DFT results

r2SCAN run on ordered Hg0.25Zn0.75S0.5Se0.5 (#156), Se_S^{×} (site 2 of 4), 48-atom cell finished: mean outward displacement of first-shell atoms from the defect site = 0.089 angstrom, largest host-atom relaxation distance = 0.095 angstrom
r2SCAN run on Bi2NiO6 (#58), Vac_Ni^{×}, 36-atom cell finished: mean outward displacement of first-shell atoms from the defect site = 0.208 angstrom, largest host-atom relaxation distance = 0.251 angstrom
r2SCAN run on LiH2SeI (Pmma), neutral Li vacancy, 40-atom cell finished: mean outward displacement of first-shell atoms from the defect site = 0.031 angstrom, largest host-atom relaxation distance = 0.505 angstrom
r2SCAN run on Mo3Si4 (#139), Mo_Si^{×} (10-fold site), 35-atom cell finished: mean outward displacement of first-shell atoms from the defect site = 0.036 angstrom, largest host-atom relaxation distance = 0.065 angstrom
r2SCAN run on Mo3Ta4 (#139), Vac_Ta^{×} (8-fold site), 35-atom cell finished: mean outward displacement of first-shell atoms from the defect site = -0.056 angstrom, largest host-atom relaxation distance = 0.064 angstrom
r2SCAN run on Zn2AuLa8 (#2), Vac_Zn^{×}, 33-atom cell finished: mean outward displacement of first-shell atoms from the defect site = -0.058 angstrom, largest host-atom relaxation distance = 0.901 angstrom
r2SCAN run on V4AgTe8 (I-4m2), neutral Ag-on-Te antisite (4-fold site), 26-atom cell finished: mean outward displacement of first-shell atoms from the defect site = 0.035 angstrom, largest host-atom relaxation distance = 0.181 angstrom
r2SCAN run on ordered Sn0.125Si0.875C (#5), Vac_C^{×} (site 3 of 4), 48-atom cell (remark: doubtful: the run may have ended in a false, metastable or unconverged electronic or spin state) finished: mean outward displacement of first-shell atoms from the defect site = -0.012 angstrom, largest host-atom relaxation distance = 0.177 angstrom
r2SCAN run on Zn5Mg2O7 (#44), Vac_Zn^{×} (site 3 of 3), 28-atom cell finished: mean outward displacement of first-shell atoms from the defect site = 0.199 angstrom, largest host-atom relaxation distance = 0.230 angstrom
r2SCAN run on AlIn5P4As2 (#6), As_P^{×} (site 3 of 4), 24-atom cell finished: mean outward displacement of first-shell atoms from the defect site = 0.058 angstrom, largest host-atom relaxation distance = 0.068 angstrom
r2SCAN run on Pt3La3Ge (#2), Vac_Ge^{×}, 28-atom cell finished: mean outward displacement of first-shell atoms from the defect site = 0.125 angstrom, largest host-atom relaxation distance = 0.471 angstrom
r2SCAN+rVV10 run on Tl3SCl (C2/m), neutral Cl vacancy, 30-atom cell finished: mean outward displacement of first-shell atoms from the defect site = 0.002 angstrom, largest host-atom relaxation distance = 0.398 angstrom
r2SCAN run on YRhAu2 (P4/mmm), neutral Rh-on-Au antisite, 32-atom cell finished: mean outward displacement of first-shell atoms from the defect site = -0.031 angstrom, largest host-atom relaxation distance = 0.087 angstrom
r2SCAN run on GaIn5NAs5 (#1), Ga_In^{×} (site 5 of 5), 24-atom cell finished: mean outward displacement of first-shell atoms from the defect site = -0.126 angstrom, largest host-atom relaxation distance = 0.163 angstrom
r2SCAN run on BeNaP (#194), P_Be^{×}, 54-atom cell finished: mean outward displacement of first-shell atoms from the defect site = 0.126 angstrom, largest host-atom relaxation distance = 0.162 angstrom
r2SCAN run on SrB2PbO6 (#148), Vac_Sr^{×}, 40-atom cell finished: mean outward displacement of first-shell atoms from the defect site = 0.051 angstrom, largest host-atom relaxation distance = 0.062 angstrom
r2SCAN run on Sc2SiO5 (I41/amd), neutral Sc vacancy, 32-atom cell finished: mean outward displacement of first-shell atoms from the defect site = 0.220 angstrom, largest host-atom relaxation distance = 0.351 angstrom
r2SCAN run on Pd3Pt3Rh (#148), Vac_Pd^{×}, 28-atom cell finished: mean outward displacement of first-shell atoms from the defect site = -0.053 angstrom, largest host-atom relaxation distance = 0.114 angstrom
r2SCAN run on Y2Pd3RhGe4 (P-4m2), neutral Pd vacancy (4-fold site), 40-atom cell finished: mean outward displacement of first-shell atoms from the defect site = -0.238 angstrom, largest host-atom relaxation distance = 0.241 angstrom
r2SCAN run on GaPtV (#63), Va_Pt^{×}, 24-atom cell finished: mean outward displacement of first-shell atoms from the defect site = -0.040 angstrom, largest host-atom relaxation distance = 0.208 angstrom
PBEsol run on Al6CuPd5 (#10), Pd_Al^{×} (8-fold site), 24-atom cell finished: mean outward displacement of first-shell atoms from the defect site = 0.170 angstrom, largest host-atom relaxation distance = 0.409 angstrom
PBEsol run on ordered PbS0.5Se0.5 (#6), Vac_Pb^{×} (site 1 of 6), 24-atom cell finished: mean outward displacement of first-shell atoms from the defect site = 0.068 angstrom, largest host-atom relaxation distance = 0.102 angstrom
r2SCAN run on Ru6TaTi5 (#71), Ru_Ti^{×} (site 1 of 3), 24-atom cell finished: mean outward displacement of first-shell atoms from the defect site = 0.081 angstrom, largest host-atom relaxation distance = 0.154 angstrom
r2SCAN run on ordered In0.4Al0.6N (#5), Vac_N^{×} (next to 2 Al and 2 In), 30-atom cell finished: mean outward displacement of first-shell atoms from the defect site = -0.022 angstrom, largest host-atom relaxation distance = 0.229 angstrom